DFT results

rhombohedral Pd2Cu2Zn3Sn [R-3m] by PBEsol → magnetization M 0.00 μB/atom
tetragonal ordered PtCd0.5Zn0.5 [I4/mmm] by r²SCAN → magnetization M 0.00 μB/atom
glaserite-type Tl2MoO4 by r²SCAN → magnetization M 0.00 μB/atom
MgSnN2 [R-3m] by HSE06 → magnetization M 0.00 μB/atom
alpha-GeTe [R3m] by rev-vdW-DF2 → magnetization M 0.00 μB/atom
tetragonal LaTaF8 [P422] by r²SCAN → magnetization M 0.00 μB/atom
orthorhombic K2SO4 [Pnma] by r²SCAN → magnetization M 0.00 μB/atom
tetragonal YAu2Si2 [I4/mmm] by PBE → magnetization M 0.00 μB/atom